- LaH2(111) (Fm-3m) on top of RuAl(110) (Pm-3m): r2SCAN+rVV10 work of separation 2.62 J/m², shortest distance across 1.70 Å, contact potential -2.23 eV
- ThNi2(10-11) (P6/mmm) on top of LiTaO3(11-20) (R3c): r2SCAN+rVV10 shortest distance across 1.99 Å, interface dipole -0.83 eV
- Ti2AlN(0001) (P6_3/mmc) on Gd2O3(110) (Ia-3): r2SCAN+rVV10 with HSE06 band edges (remark: this method failed a lab check: a barrier's change between two metals on one substrate; 4f levels left out) electron barrier 1.06 eV, hole barrier 4.33 eV
- crystalline NbTiN2 on top of ZrO2, interfacial oxygen 7 nm⁻²: r2SCAN meta-GGA (remark: a learned potential made the glass) work function of the parted electrode 6.637 eV
- Ta2C(0001) (P-3m1) on top of La2Si2O7(011) (P2_1/c): r2SCAN+rVV10 shortest distance across 2.14 Å, interface dipole 3.06 eV
- film of KH(100) (Fm-3m) on GeO2(100) (P4_2/mnm): r2SCAN+rVV10 with HSE06 band edges valence offset (film less substrate) 3.41 eV, conduction offset (film less substrate) 4.17 eV
- Dy/InGaP2(001): r2SCAN with HSE06 band edges (remark: this method failed a lab check: a barrier's change between two contacts on one III–V crystal; this method failed a lab check: a barrier's change between two nitrides or other such compounds on Si or Ge; 4f levels left out) electron barrier 0.50 eV, hole barrier 1.24 eV
- Ca4As2O(001) (I4/mmm) on top of CaF2(111) (Fm-3m): r2SCAN+rVV10 work of separation 0.58 J/m², shortest distance across 2.26 Å, interface dipole 0.52 eV